Calculated properties

Calculations on the neutral oxygen vacancy (site 4 of 4) in monoclinic UPb2TeO8 (space group No. 14) (24-site supercell) with HSE06 hybrid DFT yield a calculated widest band gap in the vicinity of the Fermi level of 3.202 eV and a calculated highest occupied to lowest unoccupied eigenvalue gap of 3.202 eV. With r2SCAN meta-GGA, we obtain for cubic perovskite barium ruthenate (space group No. 221) a ΔE_f of -2.06 eV atom⁻¹. Calculations on tetragonal LaY5Al4 (space group No. 123) with MACE-MPA-0 (machine-learned potential) yield a C44 of 50.36 GPa, a VRH Poisson's ratio of 0.248, a polycrystalline longitudinal sound velocity of 4.751 km/s, a transverse sound velocity v_t of the polycrystalline aggregate of 2.752 km/s and a Debye temperature from elastic constants of 306.5 K. With HSE06 hybrid DFT, we obtain for the (010) surface of HfMoSb4 (space group Cm) (9.0 Å film) a workfunction of 4.35 eV. With MS1, we obtain for cubic Cu7Si (space group No. 225) a near-Fermi-level density of states (DOS, window half-width ≈ 0.4 eV) of 0.283 states/eV per atom. Calculations on rhombohedral ordered In0.2Al0.8P0.6Sb0.4 (space group No. 160) with WC (remark: doubtful: it includes the strain energy of another functional's geometry) yield a ΔE_f of -0.29 eV atom⁻¹. Calculations on a gold-on-palladium substitution in tetragonal PdGa5 (space group No. 140) (on 1 of 4 sublattice sites) with r2SCAN+rVV10 (remark: doubtful: it includes the strain energy of another functional's geometry) yield a substitutional energy of 1.31 eV. Calculations on the (10-10) surface of trigonal AuCu2Sn3 (space group No. 164) (slab thickness = 3.6 Å) with DFT (PBEsol) yield a near-Fermi-level density of states (DOS, window half-width ≈ 0.2 eV) of 0.550 states/eV per atom.